Rb₂PtSe₂ (space group Immm) by the study of doping limits (r2SCAN+rVV10, against HSE06's band edges) => VBM-referenced Fermi energy at the hole-doping limit -1.69 eV, n-type doping limit below the CBM 0.10 eV
Cs₂Cu₂SnS₄ (space group Fddd) by the study of doping limits (r2SCAN, against HSE06's band edges) => VBM-referenced Fermi energy at the hole-doping limit 0.50 eV, n-type doping limit below the CBM 0.71 eV
GaSnSbO6 (space group P42nm) by the study of doping limits (r2SCAN, against HSE06's band edges) => VBM-referenced Fermi energy at the hole-doping limit 2.25 eV, n-type doping limit below the CBM -0.27 eV
Zr₂TiGeO₈ (space group I-42m) by the study of doping limits (r2SCAN, against HSE06's band edges) => VBM-referenced Fermi energy at the hole-doping limit 1.86 eV
Ir₂Si₃S₃ (space group R-3) by the study of doping limits (r2SCAN+rVV10, against HSE06's band edges) => VBM-referenced Fermi energy at the hole-doping limit -0.90 eV, n-type doping limit below the CBM 0.83 eV, higher of the two doping limits, each measured into the gap from its band edge 0.83 eV
Pr2O2Te (space group I4/mmm) by the study of doping limits (r2SCAN, against HSE06's band edges) => VBM-referenced Fermi energy at the hole-doping limit -0.28 eV
SbSBr (space group Pnma) by the study of doping limits (r2SCAN+rVV10, against HSE06's band edges) => VBM-referenced Fermi energy at the hole-doping limit 0.48 eV, n-type doping limit below the CBM 0.49 eV, minimum of the electron and hole doping limits 0.48 eV
La₂Pd₂O₇ (space group Fd-3m) by the study of doping limits (r2SCAN, against HSE06's band edges) => VBM-referenced Fermi energy at the hole-doping limit 0.25 eV, n-type doping limit below the CBM -0.62 eV